At the r²SCAN+rVV10 level, Ir7Pt (R-3m) shows a second-largest principal plasma energy ħω_p as a fraction of the largest of 1, a solar absorptance of a flat surface of 19 %, a light transmittance τ_v of a layer of thickness 10 nm under daylight illumination of 10 %, a quasi-static Q_LSPR (−ε_1/ε_2) at 633 nm of 0.70, a reflectance at 633 nm of 75 % and a polarised reflectance contrast ΔR at 633 nm of 1 points.
At the r2SCAN meta-GGA level, Y5CSe4 (R-3m, no. 166) shows a second-largest principal plasma energy ħω_p as a fraction of the largest of 1, a solar absorptance of a flat surface of 50 %, a quasi-static Q_LSPR (−ε_1/ε_2) at 1550 nm of 1.53, a reflectance at 1550 nm of 86 % and a polarised reflectance contrast ΔR at 1550 nm of 12 points.
According to r²SCAN+rVV10, Co8Pt3 (C2/m, no. 12) has a second-largest principal plasma energy ħω_p as a fraction of the largest of 0.94, a solar absorptance of a flat surface of 30 %, a light transmittance τ_v of a layer of thickness 10 nm under daylight illumination of 18 %, a quasi-static Q_LSPR (−ε_1/ε_2) at 633 nm of 0.41, a reflectance at 633 nm of 65 % and a polarised reflectance contrast ΔR at 633 nm of 1 points.
At the r2SCAN meta-GGA level, Rh3Se8 (R-3, no. 148) shows a second-largest principal plasma energy ħω_p as a fraction of the largest of 1, a solar absorptance of a flat surface of 56 %, a light transmittance τ_v of a layer of thickness 200 nm under daylight illumination of 0.00 %, a quasi-static Q_LSPR (−ε_1/ε_2) at 555 nm of 0.00, a reflectance at 555 nm of 48 % and a polarised reflectance contrast ΔR at 555 nm of 12 points.
At the r²SCAN+rVV10 level, AsTe (Fm-3m) shows a second-largest principal plasma energy ħω_p as a fraction of the largest of 1, a solar absorptance of a flat surface of 5 %, a light transmittance τ_v of a layer of thickness 200 nm under daylight illumination of 0.00 %, a quasi-static Q_LSPR (−ε_1/ε_2) at 555 nm of 5.32, a reflectance at 555 nm of 94 % and a polarised reflectance contrast ΔR at 555 nm of 0 points.
At the r2SCAN meta-GGA level, ZrCuGeAs (P4/nmm) shows a second-largest principal plasma energy ħω_p as a fraction of the largest of 1, a solar absorptance of a flat surface of 47 %, a light transmittance τ_v of a layer of thickness 10 nm under daylight illumination of 22 %, a quasi-static Q_LSPR (−ε_1/ε_2) at 633 nm of 0.00, a reflectance at 633 nm of 49 % and a polarised reflectance contrast ΔR at 633 nm of 1 points.
At the r2SCAN meta-GGA level, HfNi2B2 (C2/c, no. 15) shows a second-largest principal plasma energy ħω_p as a fraction of the largest of 0.76, a solar absorptance of a flat surface of 42 %, a light transmittance τ_v of a layer of thickness 10 nm under daylight illumination of 25 %, a quasi-static Q_LSPR (−ε_1/ε_2) at 633 nm of 0.15, a reflectance at 633 nm of 57 % and a polarised reflectance contrast ΔR at 633 nm of 10 points.
At the r2SCAN meta-GGA level, Pu2ZnGa3 (P6/mmm, no. 191) shows a second-largest principal plasma energy ħω_p as a fraction of the largest of 0.46, a solar absorptance of a flat surface of 47 %, a light transmittance τ_v of a layer of thickness 10 nm under daylight illumination of 24 %, a quasi-static Q_LSPR (−ε_1/ε_2) at 633 nm of 0.00, a reflectance at 633 nm of 50 % and a polarised reflectance contrast ΔR at 633 nm of 2 points.
According to r2SCAN meta-GGA, Heusler Co2MnSn has a second-largest principal plasma energy ħω_p as a fraction of the largest of 1, a solar absorptance of a flat surface of 49 %, a light transmittance τ_v of a layer of thickness 200 nm under daylight illumination of 0.00 %, a quasi-static Q_LSPR (−ε_1/ε_2) at 555 nm of 0.00, a reflectance at 555 nm of 49 % and a polarised reflectance contrast ΔR at 555 nm of 0 points.
According to r2SCAN meta-GGA, LuGe2 (Cmcm) has a second-largest principal plasma energy ħω_p as a fraction of the largest of 0.88, a solar absorptance of a flat surface of 37 %, a light transmittance τ_v of a layer of thickness 10 nm under daylight illumination of 31.4 %, a quasi-static Q_LSPR (−ε_1/ε_2) at 555 nm of 0.18, a reflectance at 555 nm of 52 % and a polarised reflectance contrast ΔR at 555 nm of 11 points.
At the r2SCAN meta-GGA level, TiTaMo (C2/m, no. 12) shows a second-largest principal plasma energy ħω_p as a fraction of the largest of 0.87, a solar absorptance of a flat surface of 37 %, a light transmittance τ_v of a layer of thickness 10 nm under daylight illumination of 20 %, a quasi-static Q_LSPR (−ε_1/ε_2) at 633 nm of 0.04, a reflectance at 633 nm of 57 % and a polarised reflectance contrast ΔR at 633 nm of 3 points.
According to r2SCAN meta-GGA, MAX-phase Ti2GaN has a second-largest principal plasma energy ħω_p as a fraction of the largest of 1, a solar absorptance of a flat surface of 45 %, a light transmittance τ_v of a layer of thickness 10 nm under daylight illumination of 19 %, a quasi-static Q_LSPR (−ε_1/ε_2) at 633 nm of 0.00, a reflectance at 633 nm of 51 % and a polarised reflectance contrast ΔR at 633 nm of 6 points.
At the r2SCAN meta-GGA level, D1a WNi4 shows a second-largest principal plasma energy ħω_p as a fraction of the largest of 0.76, a solar absorptance of a flat surface of 38 %, a light transmittance τ_v of a layer of thickness 200 nm under daylight illumination of 0.00 %, a quasi-static Q_LSPR (−ε_1/ε_2) at 555 nm of 0.00, a reflectance at 555 nm of 62 % and a polarised reflectance contrast ΔR at 555 nm of 3 points.
At the r²SCAN+rVV10 level, Ba10Ge7O3 (P-6m2) shows a second-largest principal plasma energy ħω_p as a fraction of the largest of 0.67, a solar absorptance of a flat surface of 66 %, a light transmittance τ_v of a layer of thickness 200 nm under daylight illumination of 0.00 %, a quasi-static Q_LSPR (−ε_1/ε_2) at 555 nm of 0.00, a reflectance at 555 nm of 34 % and a polarised reflectance contrast ΔR at 555 nm of 7 points.
According to r2SCAN meta-GGA, SrIrSi3 (I4mm, no. 107) has a second-largest principal plasma energy ħω_p as a fraction of the largest of 0.85, a solar absorptance of a flat surface of 39 %, a light transmittance τ_v of a layer of thickness 10 nm under daylight illumination of 32 %, a quasi-static Q_LSPR (−ε_1/ε_2) at 633 nm of 0.67, a reflectance at 633 nm of 63 % and a polarised reflectance contrast ΔR at 633 nm of 29 points.
According to r2SCAN meta-GGA, Sc3Tc (P6_3/mmc, no. 194) has a second-largest principal plasma energy ħω_p as a fraction of the largest of 0.93, a solar absorptance of a flat surface of 38 %, a light transmittance τ_v of a layer of thickness 200 nm under daylight illumination of 0.00 %, a quasi-static Q_LSPR (−ε_1/ε_2) at 555 nm of 0.21, a reflectance at 555 nm of 60 % and a polarised reflectance contrast ΔR at 555 nm of 4 points.
At the r2SCAN meta-GGA level, hexagonal HfB2 shows a second-largest principal plasma energy ħω_p as a fraction of the largest of 1, a solar absorptance of a flat surface of 45 %, a light transmittance τ_v of a layer of thickness 10 nm under daylight illumination of 22 %, a quasi-static Q_LSPR (−ε_1/ε_2) at 633 nm of 0.00, a reflectance at 633 nm of 53 % and a polarised reflectance contrast ΔR at 633 nm of 0 points.
At the r2SCAN meta-GGA level, TaAu3 (I4/mmm, no. 139) shows a second-largest principal plasma energy ħω_p as a fraction of the largest of 1, a solar absorptance of a flat surface of 46 %, a light transmittance τ_v of a layer of thickness 10 nm under daylight illumination of 27 %, a quasi-static Q_LSPR (−ε_1/ε_2) at 633 nm of 0.00, a reflectance at 633 nm of 52 % and a polarised reflectance contrast ΔR at 633 nm of 5 points.
According to r2SCAN meta-GGA, Co3Ni5 (P2/m, no. 10) has a second-largest principal plasma energy ħω_p as a fraction of the largest of 0.95, a solar absorptance of a flat surface of 28 %, a light transmittance τ_v of a layer of thickness 10 nm under daylight illumination of 18 %, a quasi-static Q_LSPR (−ε_1/ε_2) at 633 nm of 0.45, a reflectance at 633 nm of 66 % and a polarised reflectance contrast ΔR at 633 nm of 2 points.
At the r2SCAN meta-GGA level, Zr2Cd (I4/mmm) shows a second-largest principal plasma energy ħω_p as a fraction of the largest of 1, a solar absorptance of a flat surface of 40 %, a light transmittance τ_v of a layer of thickness 10 nm under daylight illumination of 23 %, a quasi-static Q_LSPR (−ε_1/ε_2) at 350 nm of 0.18, a reflectance at 350 nm of 50 % and a polarised reflectance contrast ΔR at 350 nm of 24 points.
At the r²SCAN+rVV10 level, LaTlSn2 (P4/mmm, no. 123) shows a second-largest principal plasma energy ħω_p as a fraction of the largest of 1, a solar absorptance of a flat surface of 27 %, a light transmittance τ_v of a layer of thickness 200 nm under daylight illumination of 0.00 %, a quasi-static Q_LSPR (−ε_1/ε_2) at 555 nm of 0.78, a reflectance at 555 nm of 69 % and a polarised reflectance contrast ΔR at 555 nm of 4 points.
According to r2SCAN meta-GGA, ScNiSi (Pnma, no. 62) has a second-largest principal plasma energy ħω_p as a fraction of the largest of 0.60, a solar absorptance of a flat surface of 49 %, a light transmittance τ_v of a layer of thickness 10 nm under daylight illumination of 29 %, a quasi-static Q_LSPR (−ε_1/ε_2) at 633 nm of 0.00, a reflectance at 633 nm of 51 % and a polarised reflectance contrast ΔR at 633 nm of 7 points.
According to r2SCAN meta-GGA, Ti2V3C4 (C2/m, no. 12) has a second-largest principal plasma energy ħω_p as a fraction of the largest of 0.92, a solar absorptance of a flat surface of 46 %, a light transmittance τ_v of a layer of thickness 10 nm under daylight illumination of 26 %, a quasi-static Q_LSPR (−ε_1/ε_2) at 633 nm of 0.00, a reflectance at 633 nm of 51 % and a polarised reflectance contrast ΔR at 633 nm of 5 points.
According to r2SCAN meta-GGA, TaNi6In (P63/mmc) has a second-largest principal plasma energy ħω_p as a fraction of the largest of 0.95, a solar absorptance of a flat surface of 38 %, a light transmittance τ_v of a layer of thickness 10 nm under daylight illumination of 15 %, a quasi-static Q_LSPR (−ε_1/ε_2) at 633 nm of 0.06, a reflectance at 633 nm of 63 % and a polarised reflectance contrast ΔR at 633 nm of 3 points.
At the r2SCAN meta-GGA level, FeSn2 (I4/mcm, no. 140) shows a second-largest principal plasma energy ħω_p as a fraction of the largest of 1, a solar absorptance of a flat surface of 37 %, a light transmittance τ_v of a layer of thickness 10 nm under daylight illumination of 9 %, a quasi-static Q_LSPR (−ε_1/ε_2) at 633 nm of 0.00, a reflectance at 633 nm of 63 % and a polarised reflectance contrast ΔR at 633 nm of 1 points.
According to r²SCAN+rVV10, La2NiZn (P2_1/m, no. 11) has a second-largest principal plasma energy ħω_p as a fraction of the largest of 0.98, a solar absorptance of a flat surface of 38 %, a light transmittance τ_v of a layer of thickness 10 nm under daylight illumination of 25 %, a quasi-static Q_LSPR (−ε_1/ε_2) at 633 nm of 0.30, a reflectance at 633 nm of 58 % and a polarised reflectance contrast ΔR at 633 nm of 8 points.
At the r2SCAN meta-GGA level, Mn2Ni5Ge (P4/mmm, no. 123) shows a second-largest principal plasma energy ħω_p as a fraction of the largest of 0.87, a solar absorptance of a flat surface of 38 %, a light transmittance τ_v of a layer of thickness 10 nm under daylight illumination of 23 %, a quasi-static Q_LSPR (−ε_1/ε_2) at 633 nm of 0.09, a reflectance at 633 nm of 57 % and a polarised reflectance contrast ΔR at 633 nm of 3 points.
According to r2SCAN meta-GGA, CuNbTe2 (P2_1/m, no. 11) has a second-largest principal plasma energy ħω_p as a fraction of the largest of 0.84, a solar absorptance of a flat surface of 59 %, a light transmittance τ_v of a layer of thickness 10 nm under daylight illumination of 31 %, a quasi-static Q_LSPR (−ε_1/ε_2) at 633 nm of 0.00, a reflectance at 633 nm of 38 % and a polarised reflectance contrast ΔR at 633 nm of 8 points.
According to r²SCAN+rVV10, ordered HgTe0.5Se0.25S0.25 (I-42m, no. 121) (remark: only rough, in a semimetal) has a second-largest principal plasma energy ħω_p as a fraction of the largest of 1.
According to r²SCAN+rVV10, La3SiN (Pnma, no. 62) has a second-largest principal plasma energy ħω_p as a fraction of the largest of 0.87, a solar absorptance of a flat surface of 51 %, a light transmittance τ_v of a layer of thickness 10 nm under daylight illumination of 31 %, a quasi-static Q_LSPR (−ε_1/ε_2) at 1550 nm of 0.33, a reflectance at 1550 nm of 64 % and a polarised reflectance contrast ΔR at 1550 nm of 9 points.
At the r2SCAN meta-GGA level, ScHfPt6 (P6_3/mmc, no. 194) shows a second-largest principal plasma energy ħω_p as a fraction of the largest of 0.93, a solar absorptance of a flat surface of 46 %, a light transmittance τ_v of a layer of thickness 200 nm under daylight illumination of 0.00 %, a quasi-static Q_LSPR (−ε_1/ε_2) at 555 nm of 0.00, a reflectance at 555 nm of 54 % and a polarised reflectance contrast ΔR at 555 nm of 1 points.
At the r2SCAN meta-GGA level, Mn3Ni5 (Cmmm) shows a second-largest principal plasma energy ħω_p as a fraction of the largest of 0.99, a solar absorptance of a flat surface of 37 %, a light transmittance τ_v of a layer of thickness 10 nm under daylight illumination of 11 %, a quasi-static Q_LSPR (−ε_1/ε_2) at 633 nm of 0.00, a reflectance at 633 nm of 65 % and a polarised reflectance contrast ΔR at 633 nm of 3 points.